DFT results

PbLa2Se3 in P-3m1 by DFT-r2SCAN => density 6.873 g/cm³, mean distance to the nearest neighbour 3.044 Å, lattice constant a 4.328 Å, lattice constant c 10.75 Å, mean distance from the Pb site to its 6 nearest neighbours 3.093 Å
W by DFT-PBEsol (remark: doubtful) => density 19.41 g/cm³, mean distance to the nearest neighbour 2.734 Å, mean distance from the W site to its 12 nearest neighbours 2.875 Å [measured: density = 19.3 g/cm³ (bulk)]
B1 CdTe, biaxial ε_∥ = -0.75%, (110) plane by DFT-r2SCAN => density 7.133 g/cm³, mean distance to the nearest neighbour 3.020 Å, shortest distance from Cd to its first shell of neighbours 3.020 Å, longest distance from Cd to its first shell of neighbours 3.042 Å, strain normal to the (110) plane 0.718 % [measured: unstrained CdTe (F-43m): density = 5.8 g/cm³ (approximate, rounded value)]
Ru12AlSi3 in P4/mmm by DFT-r2SCAN => density 10.27 g/cm³, mean distance to the nearest neighbour 2.643 Å, lattice constant a 3.772 Å, lattice constant c 15.04 Å, mean distance from the Ru site to its 12 nearest neighbours 2.665 Å